DFT results

compound & symmetry & case & functional & remark & result \\
\hline
PdRuCo8 & P2/m & ε_biax = -3% in the (010) plane & DFT (r2SCAN) & - & density of states within about 0.2 eV of the Fermi level 0.842 states/eV per atom; spin polarisation near the Fermi level -55.61 %; largest spin moment on one atom 1.992 μB \\
VZrSe4 & - & sheet, strained +3.6% along both in-plane axes & DFT (PBE) & - & density of states within about 0.2 eV of the Fermi level 0.610 states/eV per atom; spin polarisation near the Fermi level 87.99 %; largest spin moment on one atom 1.266 μB; energy relative to the unstrained cell 20.10 meV/atom; mean in-plane stress, positive in tension 2.242 N/m \\
Cr2PAs & P-6m2 & under 3 GPa pressure & optB88-vdW & - & density of states within about 0.2 eV of the Fermi level 0.638 states/eV per atom; spin polarisation near the Fermi level 24.22 %; largest spin moment on one atom 2.131 μB \\
LaVZn2 & P4/mmm & on the lattice of LaMnZn2 & DFT (PBEsol) & doubtful & density of states within about 0.2 eV of the Fermi level 1.108 states/eV per atom \\
Ge2Ti2Te5 & P-3m1 & - & DFT-LDA & - & density of states within about 0.2 eV of the Fermi level 0.712 states/eV per atom \\
YTiGe & P4/nmm & ε_biax = +1.2% in the (001) plane & DFT (PBEsol) & - & density of states within about 0.2 eV of the Fermi level 1.056 states/eV per atom; energy relative to the unstrained cell 2.948 meV/atom; mean in-plane stress, positive in tension 2.247 GPa \\
Au2Ni3Sn2 & Cm & -1.6% strain applied along the [010] axis & DFT (r2SCAN) & - & density of states within about 0.2 eV of the Fermi level 0.616 states/eV per atom \\
Hf3WC4 & R-3m & ε_biax = -1.2% in the (11-20) plane & DFT (PBE) & - & density of states within about 0.2 eV of the Fermi level 0.216 states/eV per atom; energy relative to the unstrained cell 6.601 meV/atom; mean in-plane stress, positive in tension -7.457 GPa \\
MgSnAs2 & R3m & uniaxial [0001] strain of -4.5%, laterally clamped & DFT (PBEsol) & doubtful & density of states within about 0.2 eV of the Fermi level 0.050 states/eV per atom \\
TaNbC2 & R-3m & uniaxial [1-100] strain of -2.25%, laterally clamped & DFT (r2SCAN) & - & density of states within about 0.2 eV of the Fermi level 0.313 states/eV per atom; mean Fermi velocity 7.998 10⁵ m/s \\
AlV & P-6m2 & -0.75% biaxial strain in the (0001) plane & DFT-LDA & - & density of states within about 0.2 eV of the Fermi level 0.678 states/eV per atom; energy relative to the unstrained cell 1.706 meV/atom; mean in-plane stress, positive in tension -2.824 GPa \\
Ba2SbVO6 & P4/mmm & - & DFT-LDA & - & density of states within about 0.2 eV of the Fermi level 0.296 states/eV per atom; spin polarisation near the Fermi level 68.37 %; largest spin moment on one atom 1.122 μB \\
face-centered cubic Cu & - & - & DFT (r2SCAN) & - & density of states within about 0.2 eV of the Fermi level 0.290 states/eV per atom; mean Fermi velocity 11.41 10⁵ m/s \\
WReS2Se2 & P-6m2 & -1.6% biaxial strain in the (11-20) plane & PBE+D3(BJ) & - & density of states within about 0.2 eV of the Fermi level 0.365 states/eV per atom; energy relative to the unstrained cell 5.064 meV/atom; mean in-plane stress, positive in tension -2.691 GPa \\
MoHfSiN & R3m & - & LAK & - & density of states within about 0.2 eV of the Fermi level 0.674 states/eV per atom; mean Fermi velocity 3.242 10⁵ m/s \\
NiAs-type TiAs & P63/mmc & ε_biax = +1.6% in the (0001) plane & optB86b-vdW & - & density of states within about 0.2 eV of the Fermi level 0.814 states/eV per atom; mean Fermi velocity 2.857 10⁵ m/s; energy relative to the unstrained cell 4.086 meV/atom; mean in-plane stress, positive in tension 2.289 GPa \\
MgMn & Pm-3m & same cell size and shape as LiMg & WC & - & density of states within about 0.2 eV of the Fermi level 0.868 states/eV per atom; mean Fermi velocity 4.315 10⁵ m/s; spin polarisation near the Fermi level -56.65 %; largest spin moment on one atom 3.663 μB \\
PbZn4Se5 & I4/mmm & under 3 GPa pressure & DFT-LDA & doubtful & density of states within about 0.2 eV of the Fermi level 0.186 states/eV per atom \\
Nb4VC5 & R-3m & ε_biax = +2% in the (11-20) plane & DFT (r2SCAN) & - & density of states within about 0.2 eV of the Fermi level 0.413 states/eV per atom \\
BaHfGe2Cl & Cc & - & DFT (r2SCAN) & - & density of states within about 0.2 eV of the Fermi level 0.346 states/eV per atom \\
Ta2Nb2MoC5 & Imm2 & - & r2SCAN+rVV10 & - & density of states within about 0.2 eV of the Fermi level 0.412 states/eV per atom \\
WMo & R-3m & under 6 GPa pressure & WC & - & density of states within about 0.2 eV of the Fermi level 0.754 states/eV per atom; mean Fermi velocity 6.924 10⁵ m/s \\
Hf2NbVSi4 & Pmmm & on the lattice of Ti2NbVSi4 & DFT-LDA & - & density of states within about 0.2 eV of the Fermi level 0.526 states/eV per atom \\
B2 HfCo & - & same cell size and shape as HfRu & DFT (PBE) & - & density of states within about 0.2 eV of the Fermi level 0.489 states/eV per atom; mean Fermi velocity 4.931 10⁵ m/s; spin polarisation near the Fermi level 62.93 %; largest spin moment on one atom 1.288 μB \\